At the PBE0-D3(BJ)//ωB97X-D3(BJ) level, the gas-phase ion-pair formation e⁻ + BCl2(NEtMe) → BCl2⁻ + NEtMe⁺ (rearranged) + e⁻ (remark: not checked against measurements) shows a thermochemical threshold energy at 0 K of 9.27 eV.
At the PBEsol level, interstitial N at the 1/2⟨110⟩ edge dislocation in Ir (Fm3̄m) (slip vector 1/2⟨110⟩ on (111), line sense along ⟨112⟩, one defect per 9.4 Å of dislocation length) (remark: the same calculation in r2SCAN missed its lab check in other metals; the core shifts or is rebuilt, so it depends on the defects' spacing) shows a binding energy to the dislocation (positive if they attract) of 2.00 eV.